First-principles data

We ran r²SCAN on an ordered alloy with Sn on 1 of 8 Al sites in AlN (P63mc) (wurtzite structure, neutral Al7SnN8 cell of symmetry Cm) and found that its lattice constant a_avg expressed for the parent unit cell is 3.164 angstrom, its mean host-cell lattice constant b is 3.148 angstrom, its average c-axis length normalized to the host unit cell is 5.146 angstrom, its mean host-cell angle β is 89.30 deg, its mean lattice angle γ of the host cell is 119.82 deg and its Sn site moment, m(Sn) is 0.15 Bohr magnetons.
We ran ωB97X-D3(BJ) on an intermediate in the gas-phase formation of TaH2F3 and BH2F from TaHF4 and BH3 via ligand exchange (2S+1 = 1, both reactant-side and product-side bonds present) and found that its entropy minus the summed entropies of the isolated reactants, all at 1 bar and 298 K is -149.0 J/(mol K), its r(Ta–B) for the extra bond linking the two reactants is 2.59 angstrom, its order of the additional tantalum-boron bond between the two reacting species from Mayer analysis is 0.20 and its net Hirshfeld charge on the first reactant moiety is 0.11 e.